DFT results

compound, space group, system, theory, result
Cd₅S₄Se, I4/m, -1% uniaxial strain along [001], HSE03, optical absorption threshold at 10 per micron 3.027 eV; power reflection coefficient at 589 nm 25.77 %; optical constant n at 589 nm 3.062; extinction coefficient κ (λ = 589 nm) 0.006; optical constant n at 193 nm 1.604; extinction coefficient κ (λ = 193 nm) 1.992
NaSb₃O₄Br₂, Amm2, -, mTASK, harmonic average of the effective mass of holes over crystal directions 1.032 m₀
CsRb₃Gd₄Se₈, R3̄m, -, DFT-PBEsol, lattice constant a 8.443 Å; c-axis lattice parameter 23.87 Å; crystal density 5.577 g/cm3; average distance from each atom to its closest neighbor 3.022 Å
In₄Co, Ibam, -, HSE12, calculated energy band gap 0.00 eV